First-principles data

r²SCAN predicts that an In atom (neighbours O at 2.04, 2.11, 2.16 and 2.24 Å; H at 1.78 Å; nearest metal In at 3.09 Å; 1.78 Å from the defect) at interstitial H (charge -1; as H on metal; nearest metals In at 1.8 Å, Ga at 1.9 Å, Ga at 2.5 Å, Ga at 2.8 Å and In at 3.8 Å) in a-InGaZnO4 (cooling rate 3 K/ps) (remark: such values missed their lab check, which had only other elements; a learned potential made the glass; usually not the lowest form at this charge; includes a lasting rearrangement of the glass) has a ¹¹⁵In C_Q of 206 MHz and an electric field gradient asymmetry parameter of 0.54.